- SiO₂ on a Si(110) substrate, Si dangling bond (backed by three Si, a centre of the Pb family) near the interface, at a depth of 0.9 Å in the Si from interface 2: TASK (remark: one site in one model; the same calculation in HSE06 failed its lab check) 0/-1 CTL with respect to the VBM of Si 0.97 eV